Simulation summary

Task: estimate the rVV10 result for a sheet of Bi2SbScSe6 (space group Cm, no. 8) (1 monolayer).
Answer: cleaving energy 0.39 J/m^2

Q: What does DFT-LDA give for V(Ge)⁰ (site 2 of 2) in GeSi5 (space group R3, no. 146) (supercell size: 48 atoms)?
A: The largest on-site spin moment is 0.000 Bohr magnetons.

Q: What does r2SCAN meta-GGA give for Cu5Pt2(001) surface (space group C2/c, no. 15) (d_slab = 6.8 Å)?
A: The E_vac − E_F is 4.73 eV.

Task: estimate the GGA-PBEsol result for Al2NbNiRu2 (space group Amm2, no. 38).
Answer: ΔE_f -0.54 eV atom⁻¹

Task: estimate the PBEsol+D3(BJ) result for Be8Se5O3 (space group Cm).
Answer: average volume per atom 12.4 A^3/atom

Q: What does HSE06 hybrid DFT give for GeSi7TaTi7 (space group Pm, no. 6)?
A: The electronic density of states near the Fermi level (within about 0.4 eV) is 0.405 states/eV per atom.

Task: estimate the DFT-LDA result for S5Se3Sn2TaTi (space group Pm, no. 6) (remark: doubtful: it includes the strain energy of another functional's geometry).
Answer: ΔE_mix vs. P2/m TiSn2TaS8 and P2/m TiSn2TaSe8 1.519 meV per atom

Q: What does r2SCAN meta-GGA give for Cu(Pt) in Ir3Pt (space group I4/mmm, no. 139) (1 out of 8)?
A: The electronic density of states near the Fermi level (within about 0.4 eV) is 1.038 states/eV per atom.